Computed values

With vdW-DF2, we obtain for methanol on clean Co(0001) (1.19 intact molecules per nm²) (remark: the same calculation in r2SCAN+rVV10 missed its lab check) an electronic adsorption energy ΔE_ads, exothermic negative of -0.42 eV.

With rev-vdW-DF2, we obtain for PH3 adsorbate on the clean (110) surface of tungsten (0.88 intact molecules per nm²) (remark: the same calculation in r2SCAN+rVV10 missed its lab check; at best metastable, as a reacted form is lower in r2SCAN+rVV10) an electronic adsorption energy ΔE_ads, exothermic negative of -1.39 eV.

Calculations on an atomic Cl adsorbate on Si(110) capped with one H per top Si atom (coverage of 0.80 nm⁻²) with HSE06-D3//r2SCAN+rVV10 (remark: not checked against measurements; a bond of the surface opens) yield an electronic adsorption energy ΔE_ads, exothermic negative of -1.72 eV and an adsorption energy per half Cl2 molecule consumed, free Cl2 as reference of -0.40 eV.

With rev-vdW-DF2, we obtain for Al(CH3)3_ads on nickel (111) (remark: this method missed its lab check; some starts fell apart, so it may be short-lived) an adsorbate binding energy (negative = attractive) of -1.50 eV and an energy of formation from Al(s), CH4(g) and H2(g) of 0.51 eV.

With rev-vdW-DF2, we obtain for Al(C2H5)2Cl(ads) on Al-terminated CuAl2(001), θ phase (remark: this method missed its lab check) an adsorbate binding energy (negative = attractive) of -1.50 eV and a formation energy referenced to solid Al and gas-phase CH4, HCl and H2 of 0.23 eV.

Calculations on pyrrole adsorbed on amorphous SiO2 with 4.1 Si-CH3 per nm² (coverage 0.69 per nm², intact) with HSE06-D3//r2SCAN+rVV10 (remark: not checked against measurements; one small patch, and a learned potential made the glass) yield an electronic adsorption energy ΔE_ads, exothermic negative of -0.76 eV.

Calculations on CH3NHCHCH2* on Co/Si-terminated CoSi(100) with rev-vdW-DF2 (remark: this method missed its lab check) yield an adsorbate binding energy (negative = attractive) of -1.81 eV and a formation energy w.r.t. CH4(g) + NH3(g) + H2(g) of 1.79 eV.

With r2SCAN+rVV10//rev-vdW-DF2, we obtain for SiH2I2 on the Mo/Si-terminated (110) surface of tetragonal MoSi2 (remark: the same calculation in rev-vdW-DF2 missed its lab check) an adsorbate binding energy (negative = attractive) of -2.76 eV and a formation energy w.r.t. HI(g) + SiH4(g) + H2(g) of -4.16 eV.

With RPA@PBEsol//r2SCAN+rVV10, we obtain for H2S on bare beta-Si3N4(0001) (0.67 intact molecules per nm²) (remark: not checked against measurements; the surface is metastable, as it has a lower form; at best metastable, as a reacted form is lower in r2SCAN+rVV10) an electronic adsorption energy ΔE_ads, exothermic negative of -1.32 eV.

Calculations on HfCl4 adsorbed on hydroxylated tetragonal SrTiO3(001), SrO-ended, with 3.3 OH that bridge two Sr and 3.3 lattice OH per nm² (coverage 0.83 per nm², intact) with r2SCAN+rVV10 (remark: not checked against measurements; the real surface's reconstruction is left out; the surface is metastable, as it has a lower form; a bond of the surface opens) yield an electronic adsorption energy ΔE_ads, exothermic negative of -4.20 eV.

With rev-vdW-DF2//r2SCAN+rVV10, we obtain for HCl on GaN(0001) with F:top-Ga = 3:4 (0.95 intact molecules per nm²) (remark: not checked against measurements; the slab has an unscreened polarization field; at best metastable, as a reacted form is lower in r2SCAN+rVV10) an electronic adsorption energy ΔE_ads, exothermic negative of -0.16 eV.

With RPBE-D3//r2SCAN+rVV10, we obtain for CF2 adsorbed on fluorinated bixbyite In2O3(111), with 3.4 bridging F per nm² (coverage 0.56 per nm², intact) (remark: not checked against measurements; electrons probably enter the slab's conduction band, so it's sensitive to the cell and method; at best metastable, as a reacted form is lower in r2SCAN+rVV10; a bond of the surface opens) an electronic adsorption energy ΔE_ads, exothermic negative of -2.31 eV.

With RPBE-D3//r2SCAN+rVV10, we obtain for Ta(NMe2)5 adsorbed on fluorinated monoclinic HfO2(001), with 7.6 bridging F per nm² (0.95 intact molecules per nm²) (remark: not checked against measurements; one of several forms of this termination; the surface is metastable, as it has a lower form) an electronic adsorption energy ΔE_ads, exothermic negative of -1.02 eV.

Calculations on TiCl4 adsorbed on hydroxylated α-Al2O3(1-102), with 4.1 terminal OH and 4.1 bridging OH per nm² (0.82 intact molecules per nm²) with HSE06-D3//r2SCAN+rVV10 (remark: not checked against measurements; a bond of the surface opens) yield an electronic adsorption energy ΔE_ads, exothermic negative of -2.86 eV.

Calculations on cyclo[CH(CH3)CH2CH2CH2CH2] adsorbed on Si-terminated ZrSi2(021) (axes c < a < b) with rev-vdW-DF2 (remark: this method missed its lab check) yield an adsorbate binding energy (negative = attractive) of -0.50 eV and an energy of formation from CH4(g) and H2(g) of 3.50 eV.

Calculations on AlCl3 adsorbed on bare 4H-SiC(11-20) (coverage 0.93 per nm², intact) with r2SCAN+rVV10 (remark: this method missed its lab check; counts from the monomer, though the vapour can be largely dimers) yield an electronic adsorption energy ΔE_ads, exothermic negative of -3.62 eV.